Simulation summary

- CaAgAs (P$\bar{6}$2m): PBE+D3(BJ) (remark: without LO-TO splitting) maximum zone-center phonon frequency (no LO-TO splitting) 244 cm-1
- CoNiSi$_{4}$ (P4/mmm), biaxial ε$_{∥}$ = +2%, (001) plane: GGA-PBEsol a 3.843 Å, unit-cell edge length c 5.223 Å, crystal density 4.950 g/cm^3, mean distance to the closest neighbouring atom 2.317 Å, shortest Co–neighbor distance in the first coordination shell 2.314 Å, longest Co bond length in the first coordination shell 2.314 Å
- MgZnSnO$_{4}$ (Imma), biaxial ε$_{∥}$ = +0.8%, (001) plane: GGA-PBEsol energy difference ΔE with respect to the unstrained lattice 0.571 meV atom⁻¹, average in-plane stress (σ$_{xx}$ + σ$_{yy}$)/2 (tensile > 0) 1.128 GPa
- Al2AsSb (R3m): PBEsol0 theoretical min. direct gap 1.684 eV
- plumbous oxide, atomically thin sheet: GGA-PBE a 4.048 Å, mean distance to the closest neighbouring atom 2.352 Å, out-of-plane distance between the outermost atoms 2.396 Å, shortest Pb–neighbor distance in the first coordination shell 2.352 Å, longest Pb bond length in the first coordination shell 2.352 Å
- H$_{4}$MgZnO$_{4}$ (C2/m), -0.75% uniaxial strain parallel to [010]: r²SCAN+D3(BJ) theoretical band gap 3.6 eV
- Pd2CoNiO4 (P2/m): DFT-LDA average DOS within approximately ±0.2 eV of the Fermi level 0.619 states/eV per atom, spin polarization near the Fermi level 22.78 %, largest on-site spin moment 0.319 Bohr magnetons
- indium pyrosilicate (C2/m), biaxial ε$_{∥}$ = +2.25%, (100) plane: AM05 average electron effective mass 0.34 mₑ